Calculated properties

Rh4Ru (10-11) surface (space group R-3m), film thickness 6.9 Å by r2SCAN → surface formation energy 2.68 J m-2
CrP2Ru (010) surface (space group Pmc21), film thickness 12.2 Å by HSE06 (remark: doubtful: it includes the strain energy of another functional's geometry) → surface formation energy 2.53 J m-2
BaBr6Ca2 (11-20) surface (space group P-31m), film thickness 3.7 Å by PET-OMat-S (machine-learned potential) → surface formation energy 0.19 J m-2
Ga2N3Sc (010) surface (space group Cmc21), film thickness 8.6 Å by PET-OMat-S (machine-learned potential) → surface formation energy 1.44 J m-2
RhPt2B (space group Pmmn), (100) surface, 5.6 Å film by HSE06 (remark: doubtful: it includes the strain energy of another functional's geometry) → surface formation energy 1.89 J m-2
Al2Ti (100) surface (space group Pmmn), film thickness 7.7 Å by PBEsol → surface formation energy 1.60 J m-2
Cl6PtTl2 (111) surface (space group Fm-3m), film thickness 22.4 Å by HSE06 → surface formation energy 0.05 J m-2
CSbTi2 (10-10) surface (space group P63/mmc), film thickness 11.1 Å by PET-MAD-S 1.6 (machine-learned potential) → surface formation energy 2.16 J m-2
Au2Cu (001) surface (space group Pnma), film thickness 8.3 Å by SevenNet-l3i5 (machine-learned potential) → surface formation energy 1.15 J m-2
Sn2Ta (0001) surface (space group P6422), film thickness 9.8 Å by r²SCAN+SOC → surface formation energy 1.27 J m-2
In2AlAs2Sb (space group Cm), (010) surface, 10.8 Å film by HSE06 → surface formation energy 0.52 J m-2
NiAs-type AlP (10-10) surface (space group P63/mmc), film thickness 12.4 Å by PBEsol → surface formation energy 1.21 J m-2